Simulation summary

At the PBEsol on HSE06 geometries level, a vacancy of Si in 3C-SiC (F-43m) (3C polytype, charge +1, spin 1/2, about C2v symmetry, nucleus: C with 3 Si at 1.86 to 1.87 Å, 3.44 Å from the atom with the most spin, mean of 2 alike) (remark: a lower, rearranged state exists; the state is in doubt; may be spin-contaminated) shows a carbon-13 contact hyperfine coupling of -9.22 MHz, a dipolar part of the ¹³C hyperfine interaction, (A∥ − A_iso)/2 of -9.48 MHz and an integrated spin magnetization in the atom's Voronoi volume of -0.106 electrons.